GGA-PBEsol run on NbCo [P-6m2, no. 187] finished: formation energy = 0.2 eV per atom
SCAN run on beta-CuSe (remark: doubtful: it includes the strain energy of another functional's geometry) finished: formation energy = -0.2 eV per atom [experiment: formation enthalpy -36.8 kJ/mol (β, 298 K)]
DFT-LDA run on Ti5SnN6 [C2/m, no. 12] (remark: doubtful: it includes the strain energy of another functional's geometry) finished: formation energy = -1.8 eV per atom
LAK run on Ge2Si3C3Sn2 [R3m, no. 160] (remark: doubtful: it includes the strain energy of another functional's geometry) finished: formation energy = 0.5 eV per atom
GGA-PBE run on InGa2AlO6 [R3, no. 146] (remark: doubtful: it includes the strain energy of another functional's geometry) finished: formation energy = -2.0 eV per atom
MACE-MPA-0 (machine-learned potential) run on Cs2AuPI6 [P4/mmm] finished: formation energy = -0.8 eV per atom
PET-OMat-S (machine-learned potential) run on BaZrS3 [P6_3/mmc, no. 194] finished: formation energy = -1.8 eV per atom
GGA-PBE run on LaAgO2 [R-3m, no. 166] finished: formation energy = -2.2 eV per atom
PET-OMat-S (machine-learned potential) run on TaReS2Se2 [P-6m2, no. 187] (remark: doubtful: it includes the strain energy of another functional's geometry) finished: formation energy = -0.5 eV per atom
MS2 run on Na5Cd2As3 [I4/mmm, no. 139] (remark: doubtful: it includes the strain energy of another functional's geometry) finished: formation energy = -0.3 eV per atom
GGA-PBEsol run on cubic Na3PSe4 [I-43m] finished: formation energy = -0.7 eV per atom
PET-OMAD-S (machine-learned potential) run on purple gold (AuAl2) finished: formation energy = -0.4 eV per atom [experiment: formation enthalpy -30.2 kcal/mol (298 K)]
SevenNet-0 (machine-learned potential) run on In2HfZrSi2 [P-3m1, no. 164] finished: formation energy = -0.1 eV per atom
GGA-PBE run on Zr2Mn3Si [Ama2, no. 40] finished: formation energy = -0.4 eV per atom
PET-MAD-S 1.6 (machine-learned potential) run on TiNb [R-3m, no. 166] finished: formation energy = 0.1 eV per atom
GGA-PBEsol run on MnVAsP [P3m1] finished: formation energy = -0.6 eV per atom
revTPSS run on Pb2CGe [P3m1, no. 156] (remark: doubtful: it includes the strain energy of another functional's geometry) finished: formation energy = 1.1 eV per atom
MACE-MPA-0+D3(BJ) (machine-learned potential) run on HfZrTi2O8 [Pmm2] finished: formation energy = -3.3 eV per atom
GGA-PBE run on Li4OS [P-43m, no. 215] finished: formation energy = -1.3 eV per atom
GGA-PBE run on SrPbTi2O6 [P4mm] (remark: doubtful: it includes the strain energy of another functional's geometry) finished: formation energy = -2.7 eV per atom
PET-MAD-S 1.6 (machine-learned potential) run on YScN2 [R-3m] finished: formation energy = -2.1 eV per atom
BLYP run on SrAgSCl [P4/nmm, no. 129] (remark: doubtful: it includes the strain energy of another functional's geometry) finished: formation energy = -1.5 eV per atom
SCAN run on fluorite-type Al2Cu [Fm-3m, no. 225], started as Fm-3m (remark: doubtful: it includes the strain energy of another functional's geometry) finished: formation energy = -0.3 eV per atom [experiment: Al2Cu (I4/mcm): formation enthalpy -9.75 kcal/mol, or -0.141 eV/atom (298 K)]
SevenNet-0 (machine-learned potential) run on GaAl4P4As [R3m] finished: formation energy = -0.6 eV per atom